Task: estimate the HSE06 on r2SCAN geometries result for an O atom (bonded to 2 In and 2 Zn; 3.19 Å from the defect) at interstitial H (charge +1; as a hydroxyl; nearest metals In at 2.3 Å, Zn at 2.5 Å, In at 2.6 Å, In at 2.6 Å and In at 2.9 Å) in a-In-Zn-O (cation ratio In:Zn = 1:1) (remark: such values missed their lab check; a learned potential made the glass).
Answer: C_Q(¹⁷O) 1.20 MHz

Q: What does r²SCAN give for an O atom (bonded to 3 In and 1 Ga; 2.73 Å from the defect) at interstitial H (charge -1; as H on metal; nearest metals In at 1.8 Å, Ga at 2.2 Å, Zn at 2.3 Å, In at 3.1 Å and In at 3.3 Å) in amorphous indium gallium zinc oxide with an atomic ratio of In:Ga:Zn = 3:1:2 (remark: such values missed their lab check; a learned potential made the glass; usually not the lowest form at this charge)?
A: The C_Q(¹⁷O) is -3.32 MHz and the electric field gradient asymmetry parameter is 0.59.

Q: What does LAK on r2SCAN geometries give for an O atom (bonded to 1 In and 2 Ga; 3.45 Å from the defect) at an O vacancy (charge +2; the missing O was bonded to 1 In and 2 Ga; nearest metals Ga at 1.8 Å, In at 2.3 Å, Ga at 2.7 Å, Ga at 2.8 Å and In at 3.2 Å) in amorphous In-Ga oxide (In:Ga = 1:1) (remark: such values missed their lab check; a learned potential made the glass; includes a lasting rearrangement of the glass)?
A: The C_Q(¹⁷O) is 4.97 MHz.

Q: What does HSE06 on r2SCAN geometries give for an O atom (bonded to 2 Ga and 1 Zn; 2.69 Å from the defect) at interstitial H (charge -1; as H on metal; nearest metals Zn at 1.7 Å, Zn at 1.9 Å, Ga at 2.4 Å, Ga at 3.2 Å and Zn at 3.3 Å) in a-Ga-Zn-O (cation ratio Ga:Zn = 1:1) (remark: such values missed their lab check; a learned potential made the glass; usually not the lowest form at this charge)?
A: The C_Q(¹⁷O) is 4.73 MHz.

Task: estimate the LAK on r2SCAN geometries result for an O atom (bonded to 1 In, 1 Ga and 1 Zn; 3.73 Å from the defect) at interstitial H (charge -1; as a hydroxyl; nearest metals Zn at 2.4 Å, Zn at 2.5 Å, In at 2.5 Å, In at 2.9 Å and In at 3.3 Å) in amorphous indium gallium zinc oxide with an atomic ratio of In:Ga:Zn = 5:1:3 (remark: such values missed their lab check; a learned potential made the glass; it may ionize in a larger cell; metals trap two of the electrons, and in HSE06 such forms are almost never as stable as charge +1; includes a lasting rearrangement of the glass).
Answer: C_Q(¹⁷O) 4.76 MHz

Q: What does HSE06 on r2SCAN geometries give for an O atom (bonded to 2 Ga and 1 Zn; 3.98 Å from the defect) at interstitial H (charge -1; as H on metal; nearest metals Ga at 1.7 Å, Zn at 1.9 Å, Ga at 2.4 Å, Ga at 2.6 Å and Ga at 3.2 Å) in InGaZnO4 (amorphous, quench rate = 3 K/ps) (remark: such values missed their lab check; a learned potential made the glass; usually not the lowest form at this charge)?
A: The C_Q(¹⁷O) is 5.00 MHz.

Q: What does r²SCAN give for an O atom (bonded to 3 Ga; 2.58 Å from the defect) at an O vacancy holding one H (charge -1; as H on metal; the missing O was bonded to 4 Ga; nearest metals Ga at 1.9 Å, Ga at 2.1 Å, Ga at 2.2 Å, Ga at 2.3 Å and Ga at 3.2 Å) in amorphous-phase Ga2O3 (remark: such values missed their lab check; a learned potential made the glass; metals trap two of the electrons, and in HSE06 such forms are almost never as stable as charge +1)?
A: The C_Q(¹⁷O) is 5.15 MHz and the electric field gradient asymmetry parameter is 0.30.

Q: What does r²SCAN give for an O atom (bonded to 4 In; 2.63 Å from the defect) at interstitial H (charge +1; as a hydroxyl; nearest metals In at 2.4 Å, In at 2.8 Å, In at 2.8 Å, In at 2.9 Å and Ga at 3.0 Å) in amorphous In-Ga-Zn oxide (In:Ga:Zn = 4:1:1) (remark: such values missed their lab check; a learned potential made the glass)?
A: The C_Q(¹⁷O) is -1.68 MHz and the electric field gradient asymmetry parameter is 0.59.

Q: What does HSE06 on r2SCAN geometries give for an O atom (bonded to 3 In; 3.05 Å from the defect) at an O vacancy holding two H (charge +2; as one H on metal and a hydroxyl; the missing O was bonded to 3 In; nearest metals In at 2.1 Å, In at 2.1 Å, In at 2.3 Å, In at 3.4 Å and In at 3.6 Å) in a-In-Zn-O (cation ratio In:Zn = 5:1) (remark: such values missed their lab check; a learned potential made the glass; includes a lasting rearrangement of the glass)?
A: The C_Q(¹⁷O) is 5.44 MHz.

Q: What does HSE06 on r2SCAN geometries give for an O atom (bonded to 4 In at 2.13 to 2.31 Å) in amorphous In-Ga oxide (In:Ga = 3:1) (defect-free, quenched sample 3) (remark: such values missed their lab check; a learned potential made the glass)?
A: The C_Q(¹⁷O) is 2.91 MHz.

Q: What does r²SCAN give for an O atom (bonded to 1 In and 3 Zn; 2.87 Å from the defect) at interstitial H (charge -1; as a hydroxyl; nearest metals Zn at 2.7 Å, Ga at 2.7 Å, Zn at 2.7 Å, In at 2.8 Å and In at 3.0 Å) in amorphous indium gallium zinc oxide with an atomic ratio of In:Ga:Zn = 4:2:3 (remark: such values missed their lab check; a learned potential made the glass; metals trap two of the electrons, and in HSE06 such forms are almost never as stable as charge +1; includes a lasting rearrangement of the glass)?
A: The C_Q(¹⁷O) is 2.25 MHz and the electric field gradient asymmetry parameter is 0.68.

Task: estimate the LAK on r2SCAN geometries result for an O atom (bonded to 3 Ga; 3.43 Å from the defect) at interstitial H (charge -1; as a hydroxyl; nearest metals Ga at 2.4 Å, In at 2.5 Å, In at 2.8 Å, Ga at 2.9 Å and Ga at 3.0 Å) in amorphous In-Ga oxide (In:Ga = 1:2) (remark: such values missed their lab check; a learned potential made the glass; it may ionize in a larger cell; metals trap two of the electrons, and in HSE06 such forms are almost never as stable as charge +1).
Answer: C_Q(¹⁷O) 4.02 MHz

Q: What does r²SCAN give for an O atom (bonded to 2 In and 1 Zn; 2.62 Å from the defect) at interstitial H (charge -1; as H on metal; nearest metals Ga at 1.8 Å, In at 2.1 Å, Zn at 2.6 Å, Zn at 2.7 Å and In at 3.0 Å) in amorphous indium gallium zinc oxide with an atomic ratio of In:Ga:Zn = 2:1:1 (remark: such values missed their lab check; a learned potential made the glass; usually not the lowest form at this charge)?
A: The C_Q(¹⁷O) is 6.16 MHz and the electric field gradient asymmetry parameter is 0.10.

Q: What does r²SCAN give for an O atom (bonded to 2 In and 1 Zn; 3.54 Å from the defect) at interstitial H (charge -1; as a hydroxyl; nearest metals Ga at 2.4 Å, Zn at 2.4 Å, Ga at 2.6 Å, In at 2.8 Å and Zn at 2.9 Å) in amorphous indium gallium zinc oxide with an atomic ratio of In:Ga:Zn = 2:2:1 (remark: such values missed their lab check; a learned potential made the glass; it may ionize in a larger cell; metals trap two of the electrons, and in HSE06 such forms are almost never as stable as charge +1)?
A: The C_Q(¹⁷O) is 4.44 MHz and the electric field gradient asymmetry parameter is 0.17.

Q: What does LAK on r2SCAN geometries give for an O atom (bonded to 1 In, 1 Ga and 1 Zn at 1.80 to 2.07 Å) in amorphous indium gallium zinc oxide with an atomic ratio of In:Ga:Zn = 1:3:2 (quenched, defect-free, sample ID 1) (remark: such values missed their lab check; a learned potential made the glass)?
A: The C_Q(¹⁷O) is 3.21 MHz.

Task: estimate the HSE06 on r2SCAN geometries result for an O atom (bonded to 1 In and 2 Ga at 1.86 to 2.28 Å) in amorphous indium gallium zinc oxide with an atomic ratio of In:Ga:Zn = 3:1:1 (quenched, defect-free, sample ID 1) (remark: such values missed their lab check; a learned potential made the glass).
Answer: C_Q(¹⁷O) 5.39 MHz